r2SCAN predicts that kyanite (Al$_2$SiO$_5$) has a self-trapping energy of the hole polaron of 0.81 eV and a hole polaron level depth (ε$_{pol}$ − E$_{VBM}$) of 2.27 eV.